DFT results

r2SCAN+rVV10 run on GeSb2Se5 (P2_1/c, monoclinic) finished: magnetic moment = 0.00 μB/atom
r2SCAN run on Ti6MnGe (P21/m) (remark: the magnetic order is undecided) finished: magnetic moment = 0.21 μB/atom